{"formula": "BeGaSiN3", "sg": "P2_1, No. 4", "xc": "a calculation of effective masses (r2SCAN on HSE06's structure, without spin-orbit coupling)", "abs(E_c↑ − E_c↓) [eV]": 0.00, "CB to CB+1 separation ΔE at the CBM k-point [eV]": 1.28, "minimum energy spacing between the highest and second-highest valence bands near the band edge [eV]": 0.14, "smallest principal effective mass of holes [mₑ]": 0.58, "depth of the highest opposite-spin valence state below the valence band maximum [eV]": 0.00, "vertical energy spacing from the valence band edge to the next band below [eV]": 0.22}
{"formula": "MgCN2", "sg": "R-3m, No. 166", "xc": "a calculation of effective masses (r2SCAN on HSE06's structure, without spin-orbit coupling)", "abs(E_c↑ − E_c↓) [eV]": 0.00, "CB to CB+1 separation ΔE at the CBM k-point [eV]": 3.38, "minimum energy spacing between the highest and second-highest valence bands near the band edge [eV]": 0.00, "smallest principal effective mass of holes [mₑ]": 1.43, "highest hole effective mass in any crystal direction [mₑ]": 1.69, "depth of the highest opposite-spin valence state below the valence band maximum [eV]": 0.00}
{"formula": "MgBe3S4", "sg": "P3m1, No. 156", "xc": "a calculation of effective masses (r2SCAN on HSE06's structure, without spin-orbit coupling)", "abs(E_c↑ − E_c↓) [eV]": 0.00, "CB to CB+1 separation ΔE at the CBM k-point [eV]": 1.74, "minimum energy spacing between the highest and second-highest valence bands near the band edge [eV]": 0.00, "smallest principal effective mass of holes [mₑ]": 1.09, "depth of the highest opposite-spin valence state below the valence band maximum [eV]": 0.00, "vertical energy spacing from the valence band edge to the next band below [eV]": 0.00}